Calculated properties

| Crystal | Case | Functional | Remark | Change in spin moment of the ferromagnetic slab upon adsorption [μB per molecule] |
|---|---|---|---|---|
| clean Ni(111) single-crystal surface | ordered monolayer of the phosphonic acid C11H25O4P (R-PO(OH)2 → RPO3H* + ½ H2, R = 11-hydroxyundecyl), 1-molecule cell, 4.81 molecules/nm² | r²SCAN+rVV10 on rev-vdW-DF2 geometries | not checked against measurements; uncertain by about 0.2 μB | 0.1 |
| clean Co(0001) single-crystal surface | ordered monolayer of the alcohol C10H5F17O (R-OH → RO* + ½ H2, R = 1H,1H,2H,2H-perfluorodecyl), 1-molecule cell, 3.17 molecules/nm² | optB88-vdW on rev-vdW-DF2 geometries | not checked against measurements; uncertain by about 0.2 μB | 0.0 |